Compound  System  Functional  Remark  Transition-state energy relative to that on the clean surface, both referenced to the gas phase [eV]
dissociation of adsorbed HCOOH into adsorbed COOH and H on Mo(321) with 2.4 preadsorbed Cp ligands per nm²  A = 1.67 nm²  optB88-vdW//rev-vdW-DF2  the same calculation in rev-vdW-DF2 missed its lab check on clean surfaces' barriers; the layer has a lower arrangement that the search missed; the barrier may be far too high, as the path may not begin at the reactant's lowest pose; the clean surface's cell may differ in width  0.45